Calculations on CsRb5Br6 (C2/m) with r2SCAN+rVV10 shifted to the HSE06 gap yield an onset of direct absorption at 1 per μm of 5.53 eV, a calculated onset above band gap of 0.02 eV, an onset of direct absorption at 10 per μm of 6.33 eV, a direct absorption at 589 nm of 0.00 per μm and an efficiency of an ideal solar cell 0.5 μm thick by direct absorption of 0.0 %.
Calculations on La2CoNi (Amm2) with r2SCAN yield an electrons per atom (filled shells, Ni 3d) of 8.8 and a band centre from the Fermi level (filled shells, Ni 3d) of -1.99 eV.
With r2SCAN+U, we obtain for Rb2CaV3F12 (R-3m) a magnetisation of 0.28 T and a spin polarisation at Fermi level of 100 %.
Calculations on C19H13N3 (P-1) with r2SCAN+rVV10 yield an electron effective mass of 22.00 electron masses.
Calculations on C14H14Cl2CoN4 (P21) with r2SCAN+rVV10 yield a calculated band gap of 2.08 eV.
With r2SCAN, we obtain for Ti5Ru6Ga (Immm) a states at the Fermi level of 0.24 per eV per atom.
With r2SCAN, we obtain for Y2NiZn3 (Pmm2) a plasma frequency of 4.65 eV, a rms Fermi velocity of 4.77 ×10⁵ m/s, a resistivity times mean free path of 11.5 ×10⁻¹⁶ Ω m², a lowest plasma frequency of 4.18 eV, a highest plasma frequency of 5.12 eV and a resistivity times mean free path along best axis of 9.63 ×10⁻¹⁶ Ω m².
Calculations on CuC3N3H4Cl (P-1) with r2SCAN+rVV10 yield an elastic constant (C24) of -2.1 GPa, an elastic constant (C25) of 1.2 GPa, an elastic constant (C26) of 6.0 GPa, an elastic constant (C34) of 3.0 GPa, an elastic constant (C35) of 14.9 GPa and an elastic constant (C36) of 0.0 GPa.
With r2SCAN+rVV10, we obtain for C7H6HgI2N2 (P21/c) a hole mass (along a) of 1.0 m_e and a hole mass (along b) of 6.7 m_e.
With r2SCAN, we obtain for ZrNiAl (P-62m) (remark: metallic, and in good metals electrons carry most of the heat) a bulk over shear modulus of 1.91, a longitudinal sound speed of 6.38 km/s, a transverse sound speed of 3.55 km/s, a mean sound speed of 3.95 km/s, a Debye temperature of 468 K and a minimum lattice thermal conductivity of 1.2 W/(m K).
With r2SCAN+rVV10, we obtain for SrLaAuTe3 (Pnma) a band centre from the valence band top (filled shells, Te 5s) of -10.85 eV, an electrons per atom (filled shells, Te 5p) of 4.8 and a band centre from the valence band top (filled shells, Te 5p) of -2.30 eV.
Calculations on MgNiRh4Ga2 (P4/mmm) with r2SCAN yield an elastic constant (C11) of 341 GPa, an elastic constant (C12) of 108 GPa, an elastic constant (C13) of 142 GPa, an elastic constant (C33) of 296 GPa, an elastic constant (C44) of 116 GPa and an elastic constant (C66) of 76.6 GPa.
With r2SCAN, we obtain for TiVGeN (P-3m1) a unscreened plasma energy of free electrons of 4.04 eV, a least unscreened plasma energy over polarisations of 3.01 eV, a lowest plasmon of 16.69 eV, a plasmonic quality −ε1/ε2 at 633 nm of 0.07, a sunlight absorbed by an opaque piece of 40 % and a daylight through a 10 nm film of 24 %.
With r2SCAN, we obtain for Y3Ni4Ga2 (C2/m) a volume of 17.6 Å³ per atom.
With HSE06, we obtain for C14H14CoN8O2 (P21/c) a calculated least direct gap of 2.65 eV.
With r2SCAN shifted to the HSE06 gap, we obtain for FrPaF6 (R-3) a refractive index at 589 nm (across c) of 1.52 and a refractive index at 589 nm (along c) of 1.54.
Calculations on TaO2At (Cmcm) with r2SCAN+rVV10 yield a mean Bader charge (Ta) of 2.82 e, a mean Bader charge (O) of -1.22 e and a mean Bader charge (At) of -0.37 e.
Calculations on YRuGa4 (P21/m) with r2SCAN yield a volume of 17.6 Å³ per atom.
With r2SCAN+U, we obtain for NaCuCo2F8 (Cmmm) a states at the Fermi level of 0.53 per eV per atom.
With HSE06, we obtain for BaCaSiS4 (P21/m) a calculated band gap of 3.62 eV.
Calculations on MgSnO3 (magnesium metastannate) (R3c) with r2SCAN yield a mean Bader basin volume (Mg) of 4.7 Å³, a mean Bader basin volume (Sn) of 10.1 Å³ and a mean Bader basin volume (O) of 13.6 Å³.
With r2SCAN, we obtain for SnRuS (P21/c) an absorption of a small sphere in water (400 to 700 nm) of 11 μm²/μm³ and an absorption of a small sphere in water (700 to 1350 nm) of 7.2 μm²/μm³.
Calculations on Ca2YOsO6 (P21/c) with HSE06 yield a calculated least direct gap of 2.62 eV.
With r2SCAN, we obtain for Zr6AlSb2 (P-62m) a states at the Fermi level per eV per atom of its element (Zr 4d) of 0.40, a states at the Fermi level per eV per atom of its element (Al 3p) of 0.071, a states at the Fermi level per eV per atom of its element (Sb 5s) of 0.001 and a states at the Fermi level per eV per atom of its element (Sb 5p) of 0.060.
Calculations on MgZr2Nb (C2/m) with r2SCAN yield a field gradient Vzz (Mg) of -1.51 ×10²¹ V/m², a field gradient's asymmetry (Mg) of 0.35, a quadrupole coupling size (Mg) of 7.27 MHz, a highest NQR line (Mg) of 2.13 MHz, a field gradient Vzz (Zr) of 4.91 ×10²¹ V/m² and a field gradient's asymmetry (Zr) of 0.50.
Calculations on C15H19N (P-1) with r2SCAN+rVV10 shifted to the HSE06 gap yield a refractive index at 589 nm (at 33° from b) of 1.61, a refractive index at 589 nm (at 46° from a) of 1.75 and a refractive index at 589 nm (at 37° from c) of 1.84.
With r2SCAN, we obtain for NbRh3Zn2 (P4/mmm) a unscreened plasma energy of free electrons of 3.17 eV, a lowest plasmon of 13.27 eV, a sunlight absorbed by an opaque piece of 44 %, a daylight through a 10 nm film of 22 %, a width of hyperbolic range of 0.00 eV and a mean interband ε2 from 800 to 2500 nm of 40.
Calculations on ordered Ta1.5Nb1.5Ir (R32) with r2SCAN yield a volume of 17.0 Å³ per atom.
With r2SCAN, we obtain for Y4Cu7O16 (P-1) a magnetic moment of 0.00 μB per atom.
With r2SCAN shifted to the HSE06 gap, we obtain for CuAlF5 (Immm) an onset of direct absorption at 1 per μm of 4.88 eV, a calculated onset above band gap of 0.12 eV, an onset of direct absorption at 10 per μm of 6.40 eV, a direct absorption at 589 nm of 0.00 per μm and an efficiency of an ideal solar cell 0.5 μm thick by direct absorption of 0.0 %.
Calculations on Zn2Ga5Al2 (P-1) with r2SCAN yield an absorption of a small sphere in water (400 to 700 nm) of 4.3 μm²/μm³ and an absorption of a small sphere in water (700 to 1350 nm) of 1.4 μm²/μm³.
Calculations on TiTcIrSn (F-43m) with r2SCAN yield an electron density of states mass of 1.6 m_e, an effective density of conduction states at 300 K of 5.1e+19 per cm³, a distance to the next conduction band of 0.13 eV, a hole mass of 0.22 m_e, a hole density of states mass of 0.50 m_e and an effective density of valence states at 300 K of 8.9e+18 per cm³.